Calculated properties

Formula & Space group & Functional & Remark & Result \\
\hline
Bi$_{2}$Ge$_{2}$O$_{7}$ & C2/m & r2SCAN+D3(BJ) & - & CBM effective mass 0.48 m_0 \\
CsCoF$_{3}$ & P6$_{3}$/mmc & r²SCAN & doubtful: the run may have ended in a false, metastable or unconverged electronic or spin state & calculated band gap 0.73 eV \\